HISS gives an O dangling bond (backed by one Si) with Cl in place of the O near the interface of SiO2 on Si(001) (model 2) (3.8 Å into the amorphous SiO2 from interface 2) (remark: one site in one model; its depth differs with its charge; not checked against measurements) a passivation ΔE referenced to molecular Cl2 and O2, midgap Fermi level of Si, negative if exothermic of -0.21 eV.